monoclinic V₈Ga₂P (space group C2/m) by DFT (r2SCAN) => formation energy -0.34 eV per atom
PrPdPb (space group P-62m) by DFT (r2SCAN) => formation energy -0.81 eV per atom
tetragonal CrIrPd₂ (space group P4/mmm) by DFT (r2SCAN) => formation energy -0.04 eV per atom
monoclinic Ba₃Ag₂Sn₂ (space group C2/m) by DFT (r2SCAN) => formation energy -0.56 eV per atom
PdAgZn4 (space group C2/m) by DFT (r2SCAN) => formation energy -0.22 eV per atom
monoclinic Cr₂(PO₄)(P₂O₇) (space group C2/c) by r2SCAN+U => formation energy -2.37 eV per atom
monoclinic Ba₂Ni₂US₅ (space group C2/m) by DFT (r2SCAN) => formation energy -1.66 eV per atom
hexagonal SrY₃Ru (space group P6₃/mmc) by DFT (r2SCAN) => formation energy -0.19 eV per atom
AcAmZr2O7 (space group Imma) by DFT (r2SCAN) => formation energy -3.65 eV per atom
orthorhombic Hf₂Fe₃Ga₄ (space group Fmmm) by DFT (r2SCAN) => formation energy -0.35 eV per atom
monoclinic Zr₈Co₂Ni (space group C2/m) by DFT (r2SCAN) => formation energy -0.11 eV per atom
orthorhombic ZnGa₃Al₄ (space group Pmna) by DFT (r2SCAN) => formation energy 0.08 eV per atom
orthorhombic KCuHfSe₂S (space group Cmcm) by DFT (r2SCAN) => formation energy -1.36 eV per atom
orthorhombic V₃Mn₄Al (space group Pmmm) by DFT (r2SCAN) => formation energy -0.29 eV per atom
Hf₂CSe MAX phase by DFT (r2SCAN) => formation energy -1.31 eV per atom
monoclinic NiCu₅ (space group C2/m) by DFT (r2SCAN) => formation energy 0.02 eV per atom
cubic W₄Co₂C (space group Fd3̄m) by DFT (r2SCAN) => formation energy 0.00 eV per atom
tetragonal Zr₄CuAl (space group I422) by DFT (r2SCAN) => formation energy -0.24 eV per atom
NbRh5 (space group Cmmm) by DFT (r2SCAN) => formation energy -0.38 eV per atom
tetragonal BaCaLa₂Ni (space group P4/mmm) by DFT (r2SCAN) => formation energy -0.04 eV per atom
tetragonal Ni₅SnS (space group P4/mmm) by DFT (r2SCAN) => formation energy -0.19 eV per atom
monoclinic Sc₅PSe₅ (space group C2/m) by DFT (r2SCAN) => formation energy -1.92 eV per atom
orthorhombic La₃Ag (space group Imm2) by DFT (r2SCAN) => formation energy -0.11 eV per atom
CdGaON (space group Pca21) by DFT (r2SCAN) => formation energy -0.93 eV per atom
cubic MnRu₂As (space group Fm3̄m) by DFT (r2SCAN) => formation energy -0.22 eV per atom
Eu(NH3)2(BH4)2 (space group Pbcn) by r2SCAN+rVV10 => formation energy -0.42 eV per atom
tetragonal Fe₄Rh₃Pd (space group P4/mmm) by DFT (r2SCAN) => formation energy -0.17 eV per atom
trigonal LiPbSmCl₆ (space group P3̄1c) by r2SCAN+rVV10 => formation energy -2.12 eV per atom
rhombohedral CuNbF₆ (space group R3̄) by DFT (r2SCAN) => formation energy -2.82 eV per atom
cubic ScHfFeCo (space group F4̄3m) by DFT (r2SCAN) => formation energy -0.19 eV per atom
cubic In₃Ga₅O₁₂ (space group Ia3̄d) by DFT (r2SCAN) => formation energy -1.96 eV per atom
monoclinic K₃NaSn₂O₆ (space group C2/m) by DFT (r2SCAN) => formation energy -1.84 eV per atom